Computed values

| compound | symmetry | system | theory | remark | electron affinity (EA) [eV] |
|---|---|---|---|---|---|
| Sr2ZnPAs | - | (100)-cut slab, thickness t ≈ 14 Å (ordered-cell indices) | DFT (PBEsol) | - | 2.64 |
| PdPbF6 | R-3m | (11-20) face, 11.0 Å thick film | HSE12s | - | 6.85 |
| LiGaSi2O6 clinopyroxene | C2/c | (001) face, 9.9 Å thick film | r2SCAN meta-GGA | - | 3.66 |
| InRhO3 | Pnma | (100) surface, 5.4 Å film | DFT (PBEsol) | - | 5.15 |
| ordered MgSe0.5Te0.5 | P3m1 | (11-20) face, 13.2 Å thick film | r2SCAN meta-GGA | - | 3.12 |
| LiAuH2 | R-3m | (11-20) face, 4.7 Å thick film | HSE06 hybrid DFT | - | 3.07 |
| As2Se3 | P-3m1 | sheet, 1 layer | HSE06+D3 | - | 4.44 |
| BaCdBiF | P4/nmm | (100) surface, 4.6 Å film | GAM | - | 3.05 |
| In6PSb5 | C2 | (100) face, 20.4 Å thick film | HSE06 hybrid DFT | - | 4.09 |
| B4PAs2Sb | R3m | (11-20) face, 8.5 Å thick film | DFT (PBEsol) | doubtful: the cell isn't fully relaxed | 4.81 |
| Li4UO5 | I4/m | (110) face, 4.7 Å thick film | TASK | - | 2.58 |
| K2MgGeS4 | I-42m | (100) face, 11.4 Å thick film | mBEEF | - | 3.08 |
| UNI | P4/nmm | two-dimensional (2D) nanosheet, 2L | HSE06+D3(BJ) | doubtful | 3.80 |
| LiPoO2Br | P21/m | (010) face, 8.2 Å thick film | HSEsol | - | 3.37 |
| Cd4HgSeTe4 | Imm2 | (100) surface, 9.1 Å film | rev-vdW-DF2 | - | 4.34 |
| FeTa2O6 | C2/m | (010) face, 3.8 Å thick film | HSE06 hybrid DFT | - | 3.31 |
| orthorhombic MgSnN2 | - | (100) face, 5.9 Å thick film | r2SCAN meta-GGA | - | 4.29 |
| CaZnPH | P63mc | (11-20) face, 7.9 Å thick film | DFT (PBEsol) | - | 2.80 |
| PdTeI2 | - | two-dimensional (2D) nanosheet | HSE06 hybrid DFT | - | 5.45 |
| HgGeSe | Pmn21 | (110) face, 16.6 Å thick film | r2SCAN meta-GGA | - | 4.48 |
| BaMgH4 | Cmcm | (110) face, 7.9 Å thick film | PBEsol+D3(BJ) | - | 1.19 |
| Ba2AuN | R3m | (11-20) face, 7.9 Å thick film | r2SCAN meta-GGA | - | 1.55 |
| Cu2HgGeSTe3 | Cm | (010) face, 12.7 Å thick film | DFT (PBEsol) | - | 4.68 |
| BaVF6 | R-3m | (11-20) surface, 11.1 Å film | r2SCAN meta-GGA | - | 5.88 |